Simulation summary

crystal; space group; system; functional; remark; surface energy [J/m²]
L12 CoPt3(111) slab; -; 6.6 Å film; optB86b-vdW; doubtful: it includes the strain energy of another functional's geometry; 2.1
ScAgGe(10-10) slab; P-62m; 19.7 Å film; LDA; doubtful: it includes the strain energy of another functional's geometry; 1.6